Within DFT (LDA), Ruddlesden-Popper Ba2SnO4 [I4/mmm] (+2% [110] uniaxial strain) is found to have an average electron effective mass of 0.38 m0.

Ba2MgBi2 [Cmc21] was studied in BLYP, where its average electron effective mass equals 0.09 m0.

Within DFT-r2SCAN, Mg4Sn3GeP8 [P1] (remark: doubtful) is found to have an average electron effective mass of 0.87 m0.

Within TPSS, LaTlSeTe [R3m] is found to have an average electron effective mass of 1.01 m0.

Within HSE06+D3, C4O2Te4 [P21/c] is found to have an average electron effective mass of 1.81 m0.

monoclinic Ga2S3 [Cc] (+1.12% shear strain between [001] and [010]) was studied in DFT-r2SCAN, where its average electron effective mass equals 0.28 m0.

Within PBEsol+D3(BJ), In3Al3P2As4 [P3m1] (biaxial ε∥ = +0.75%, (0001) plane) is found to have an average electron effective mass of 0.07 m0.

Within rev-vdW-DF2, BiNO2F6 [Cmmm] is found to have an average electron effective mass of 0.90 m0.

Within TM, MgHg2Te3 [Cc] is found to have an average electron effective mass of 0.06 m0.

Within DFT-PBEsol, Ba2Ni3O8 [C2/m] (remark: doubtful: the gap is so narrow that the bands may be inverted) is found to have an average electron effective mass of 1.74 m0.

CsLiO8BrCl [R3m] was studied in DFT-r2SCAN, where its average electron effective mass equals 0.95 m0.

Within DFT-r2SCAN, CsHgGaF6 [P312] (strained +1.5% in shear between [11-20] and [1-100]) is found to have an average electron effective mass of 0.79 m0.

Within TASK, LaH2Br [R-3m] is found to have an average electron effective mass of 2.62 m0.

Within mBEEF, GeBr4 [C2/c] (at 8 GPa) is found to have an average electron effective mass of 1.14 m0.

Mg2Cu4SiGeS6Se2 [Cm] (at 20 GPa) was studied in WC, where its average electron effective mass equals 0.40 m0.

GeSSe [I212121] was studied in DFT-r2SCAN, where its average electron effective mass equals 0.69 m0.